At the r²SCAN level, the As_N defect in VRbN2 (Fd-3m, cubic) (sublattice concentration 1/16) (remark: doubtful: the cell's symmetry or starting geometry may have kept it from a lower structure) shows an a-axis lattice constant of 8.382 angstrom, a mean dopant–neighbour distance over the 2 closest atoms of 2.266 angstrom and a ΔV/V (per-atom volumes) of 5.075 %.

At the r²SCAN level, Lu substituting for Hf in Ba2HfSe4 (P21/m) (1 in 4) shows an a-axis lattice constant of 7.573 angstrom, a lattice constant b of 7.044 angstrom, a lattice constant c of 9.309 angstrom, a mean dopant–neighbour distance over the 4 closest atoms of 2.618 angstrom and a ΔV/V (per-atom volumes) of -0.868 %.

According to PBEsol, the Be_Mn defect (next to 8 Mn) in Heusler-type trimanganese silicide (sublattice concentration 1/24) (remark: doubtful: the cells may be in different spin or electronic states, so their differences needn't come from the stated change) has an a-axis lattice constant of 5.540 angstrom, a mean dopant–neighbour distance over the 8 closest atoms of 2.343 angstrom and a ΔV/V (per-atom volumes) of -1.279 %.

At the PBEsol level, CdTlSbCl6 (P312, trigonal) shows an a-axis lattice constant of 6.832 angstrom and a lattice constant c of 6.850 angstrom.

At the r2SCAN+D3(BJ) level, BiTeO3I (P2_1/c, monoclinic) shows an a-axis lattice constant of 9.101 angstrom, a lattice constant b of 7.097 angstrom, a lattice constant c of 8.031 angstrom and a β angle of the conventional unit cell of 104.1 deg.

At the r²SCAN level, the Ca_Ga defect in CsCl-type GaCo (12.5% Ca substitution) shows an a-axis lattice constant of 2.896 angstrom, a mean dopant–neighbour distance over the 8 closest atoms of 2.617 angstrom and a ΔV/V (per-atom volumes) of 5.564 %.

According to r²SCAN, the Se_N defect in Y2CN2O2 (P-3m1, trigonal) (sublattice concentration 1/18) has an a-axis lattice constant of 3.728 angstrom, a lattice constant c of 8.268 angstrom, an average distance from the impurity site to its closest neighbour of 1.714 angstrom and a ΔV/V (per-atom volumes) of 2.168 %.

At the PBEsol level, O substituting for F in CsReF6 (R-3) (1 in 18) shows an a-axis lattice constant of 8.037 angstrom, a lattice constant c of 8.108 angstrom, an average distance from the impurity site to its closest neighbour of 1.689 angstrom and a ΔV/V (per-atom volumes) of 0.554 %.

At the r²SCAN level, CuAuSrSi2 (I-4m2, tetragonal) shows an a-axis lattice constant of 4.278 angstrom and a lattice constant c of 10.14 angstrom.

At the r²SCAN level, AuPd14Mn (P4/mmm, tetragonal) shows an a-axis lattice constant of 5.527 angstrom and a lattice constant c of 7.903 angstrom.

At the r²SCAN level, In7GaP4As4 (Pmm2) shows an a-axis lattice constant of 8.408 angstrom, a lattice constant b of 8.425 angstrom and a lattice constant c of 5.946 angstrom.

According to r²SCAN, Ru2CaSrO6 (Amm2, orthorhombic) has an a-axis lattice constant of 7.340 angstrom, a lattice constant b of 3.182 angstrom and a lattice constant c of 9.892 angstrom.